First-principles data

With PBEsol, we obtain for SrLa2Cu6 intermetallic (P6/mmm) a formation enthalpy of -0.1 eV/atom.

Calculations on MgZrPdCu intermetallic (F-43m) with LDA (remark: doubtful: it includes the strain energy of another functional's geometry) yield a formation enthalpy of -0.4 eV/atom.

Calculations on AcBr2I (Cmcm) with r²SCAN+SOC (remark: doubtful: it includes the strain energy of another functional's geometry) yield a formation enthalpy of -2.3 eV/atom.

With SCAN+rVV10, we obtain for the molybdenum indium oxide MoInO4 (C2/c) (remark: doubtful: it includes the strain energy of another functional's geometry) a formation enthalpy of -2.0 eV/atom.

Calculations on beta-Pu2O3 with vdW-DF2 (remark: doubtful: it includes the strain energy of another functional's geometry) yield a formation enthalpy of -3.4 eV/atom. In the lab, it shows a formation enthalpy of -408.7 kcal/mol (hexagonal, derived from high-temperature data corrected to 298 K, emf oxygen potentials).

Calculations on a 2D form of In4TeSe2S with r2SCAN yield a formation enthalpy of -0.6 eV/atom.

With PET-OMat-S (machine-learned potential), we obtain for the iridium boride Ir2B3 (P6_3/mmc) a formation enthalpy of -0.1 eV/atom.

With PBEsol, we obtain for the scandium gallium nitride Sc4GaN5 (Immm) a formation enthalpy of -1.7 eV/atom.